First-principles data

[LDA] GaAlIn2Sc8 (Imm2) (remark: doubtful: it includes the strain energy of another functional's geometry): energy relative to the composition-weighted average of Sc4InAl and Sc4InGa in their P-6m2 forms = -1.957 meV per atom